Computed values

| crystal | system | functional | remark | result |
|---|---|---|---|---|
| gaseous Li(MeCp) | name: (methylcyclopentadienyl)lithium | ωB97M-V//ωB97X-D3(BJ) | - | energy change on structural relaxation of the cation after vertical ionization -0.36 eV |
| gaseous SiHFBr2 | name: dibromofluorosilane | ωB97M-V//ωB97X-D3(BJ) | - | energy change on structural relaxation of the cation after vertical ionization -0.57 eV |
| gaseous SiMe3(CF3) | name: trimethyl(trifluoromethyl)silane | ωB97M-V//ωB97X-D3(BJ) | - | energy change on structural relaxation of the cation after vertical ionization -1.34 eV |
| gaseous GaMe(SH) | name: methyl(sulfanyl)gallium | ωB97M-V//ωB97X-D3(BJ) | - | energy change on structural relaxation of the cation after vertical ionization -1.07 eV; energy change of the anion on relaxation from the neutral geometry -0.47 eV |
| gaseous CaI2 | name: calcium diiodide | ωB97M-V//ωB97X-D3(BJ) | - | energy change on relaxation and rearrangement of the cation after vertical ionization -1.01 eV; energy change of the anion on relaxation from the neutral geometry -0.22 eV |
| gaseous VCl3(NMe2) | name: trichloro(dimethylamido)vanadium | ωB97M-V//ωB97X-D3(BJ) | spin-contaminated | energy change on structural relaxation of the cation after vertical ionization -0.26 eV |
| gaseous RhCp(C2H4)2 | name: (cyclopentadienyl)bis(ethylene)rhodium | ωB97M-V//ωB97X-D3(BJ) | - | energy change on structural relaxation of the cation after vertical ionization -0.60 eV |
| gaseous Ge(OEt)2 | name: diethoxogermanium | ωB97M-V//ωB97X-D3(BJ) | - | energy change on relaxation and rearrangement of the cation after vertical ionization -0.91 eV |
| gaseous BMe2(OSiMe3) | name: dimethyl(trimethylsiloxy)borane | ωB97M-V//ωB97X-D3(BJ) | - | energy change on structural relaxation of the cation after vertical ionization -0.67 eV |
| gaseous ICl2 | name: iodine dichloride | ωB97M-V//ωB97X-D3(BJ) | spin-contaminated | energy change on structural relaxation of the cation after vertical ionization -1.38 eV |
| gaseous BCl(OH) | name: chloro(hydroxo)boron | ωB97M-V//ωB97X-D3(BJ) | - | energy change on structural relaxation of the cation after vertical ionization -1.63 eV; energy change on geometry relaxation after vertical electron attachment to the neutral (anion breaks into loosely associated fragments) -1.39 eV |
| gaseous Ti(NH2)3(NMe2) | name: triamido(dimethylamido)titanium | ωB97M-V//ωB97X-D3(BJ) | - | energy change on structural relaxation of the cation after vertical ionization -0.96 eV |
| gaseous YBr | name: yttrium monobromide | ωB97M-V//ωB97X-D3(BJ) | - | energy change on structural relaxation of the cation after vertical ionization -0.03 eV; energy change of the anion on relaxation from the neutral geometry -0.14 eV |
| gaseous LuH2 | name: lutetium dihydride | ωB97M-V//ωB97X-D3(BJ) | - | energy change on structural relaxation of the cation after vertical ionization -0.10 eV; energy change of the anion on relaxation from the neutral geometry -0.07 eV |
| gaseous BH2(NCO) | name: (isocyanato)borane | ωB97M-V//ωB97X-D3(BJ) | - | energy change on structural relaxation of the cation after vertical ionization -0.28 eV |
| gaseous RuOF2 | name: difluorooxoruthenium | ωB97M-V//ωB97X-D3(BJ) | a ground state's spin is unsure | energy change on structural relaxation of the cation after vertical ionization -0.06 eV |
| gaseous Co(CO)2(NO)(NCMe) | name: (acetonitrile)dicarbonyl(nitrosyl)cobalt | ωB97M-V//ωB97X-D3(BJ) | spin-contaminated | energy change on structural relaxation of the cation after vertical ionization -0.93 eV |
| gaseous GeOCl | name: chlorooxogermanium | ωB97M-V//ωB97X-D3(BJ) | spin-contaminated | energy change on structural relaxation of the cation after vertical ionization -1.03 eV |
| gaseous LuO | name: lutetium monoxide | ωB97M-V//ωB97X-D3(BJ) | - | energy change on structural relaxation of the cation after vertical ionization -0.03 eV; energy change of the anion on relaxation from the neutral geometry -0.06 eV |
| gaseous AlCl2(NEtMe) | name: dichloro(ethylmethylamido)aluminium | ωB97M-V//ωB97X-D3(BJ) | - | energy change on structural relaxation of the cation after vertical ionization -0.43 eV |
| gaseous GeCl4(NHMe2) | name: tetrachloro(dimethylamine)germanium | ωB97M-V//ωB97X-D3(BJ) | - | energy change on geometry relaxation after vertical ionization of the neutral (cation breaks into loosely associated fragments) -2.23 eV; energy change of the anion on relaxation from the neutral geometry -1.26 eV |
| gaseous AlMe3 | name: trimethylaluminium (TMA) | ωB97M-V//ωB97X-D3(BJ) | - | energy change on structural relaxation of the cation after vertical ionization -0.86 eV |
| gaseous Ta(OH)4 | name: tetrahydroxotantalum | ωB97M-V//ωB97X-D3(BJ) | - | energy change on structural relaxation of the cation after vertical ionization -1.63 eV |
| gaseous LaBr2(NH2) | name: amidodibromolanthanum | ωB97M-V//ωB97X-D3(BJ) | - | energy change on structural relaxation of the cation after vertical ionization -0.97 eV; energy change of the anion on relaxation from the neutral geometry -0.08 eV |
| gaseous MoO2I | name: iododioxomolybdenum | ωB97M-V//ωB97X-D3(BJ) | - | energy change on structural relaxation of the cation after vertical ionization -0.27 eV |
| gaseous SbH2(NEtMe) | name: (ethylmethylamido)dihydridoantimony | ωB97M-V//ωB97X-D3(BJ) | the ion is at best metastable | energy change on structural relaxation of the cation after vertical ionization -0.60 eV |
| gaseous InMe2(SiMe3) | name: dimethyl(trimethylsilyl)indium | ωB97M-V//ωB97X-D3(BJ) | - | energy change on structural relaxation of the cation after vertical ionization -0.85 eV |
| gaseous Ta(O)Me | name: methyloxotantalum | ωB97M-V//ωB97X-D3(BJ) | spin-contaminated | energy change on structural relaxation of the cation after vertical ionization -0.11 eV; energy change of the anion on relaxation from the neutral geometry -0.07 eV |
| gaseous CuMe | name: methylcopper | ωB97M-V//ωB97X-D3(BJ) | - | energy change on structural relaxation of the cation after vertical ionization -0.09 eV; energy change of the anion on relaxation from the neutral geometry -0.01 eV |
| gaseous HfF(NH2) | name: amidofluorohafnium | ωB97M-V//ωB97X-D3(BJ) | the spin-orbit correction may lower a closed shell slightly too much | energy change on structural relaxation of the cation after vertical ionization -0.29 eV; energy change of the anion on relaxation from the neutral geometry -0.08 eV |
| gaseous c-Si6H12 | name: cyclohexasilane | ωB97M-V//ωB97X-D3(BJ) | - | energy change on structural relaxation of the cation after vertical ionization -0.77 eV |
| gaseous Mo(EtCp)2H2 | name: bis(ethylcyclopentadienyl)dihydridomolybdenum | ωB97M-V//ωB97X-D3(BJ) | - | energy change on structural relaxation of the cation after vertical ionization -0.20 eV |